First-principles data

* Ti2Re [#164]: DFT (r2SCAN) bulk modulus 191 GPa
* CaGaSnN3 [Cc]: hybrid DFT (HSE06) computed band gap 2.57 eV
* Fe7Ir6Sb7 [#146], elements: metals: DFT (r2SCAN) energy of the cheapest swap of two unlike atoms 1.26 eV
* TaGaSb [P4/nmm], (001) surface: DFT (PBEsol) surface energy 0.97 J/m2